Computed values

formula & system & functional & r(C–H) for the bond being broken [Å] & breaking-bond C-H MBO & O···H separation in the nascent bond [Å] & MBO(O···H) for the bond being formed \\
\hline
the transition state of the gas-phase reaction Si(CH3)3(NHSi(CH3)3) + Si(O)(OSiH3)3 → Si(CH2)(CH3)2(NHSi(CH3)3) + Si(OH)(OSiH3)3 & doublet path; second reactant: a molecular model of a non-bridging oxygen, which is an Si-O radical; surface modeled: silica & ωB97X-D3(BJ) & 1.16 & 0.76 & 1.50 & 0.18 \\